Computed values

Within r²SCAN, sulfur-site phosphorus (next to 2 Th) in Cs₂ThH₂S₄ (space group P1̄) (substituted fraction x = 1/16) (remark: doubtful) is found to have a largest spin moment on one atom of 0.571 μB.

Within r²SCAN, Li substituting for Mg (site 1 of 5) in Mg5Zn3O8 (space group P3m1) (1 in 15) is found to have a largest spin moment on one atom of 0.109 μB.

FeBiSbF₈ (space group Cm) was studied in r²SCAN, where its largest spin moment on one atom equals 3.555 μB and its energy of mixing from FeBi2F8 and FeSb2F8 in the C2/m structure equals 11.50 meV/atom.

The (110) surface of Mg2Cr2O7 (space group C2/m) (4.9 Å film) was studied in HSEsol, where its largest spin moment on one atom equals 0.879 μB.